DFT results

hexagonal HgO, (0001)-plane biaxial strain: -0.75% by LDA (remark: without LO-TO splitting) => highest zone-center phonon 564 cm⁻¹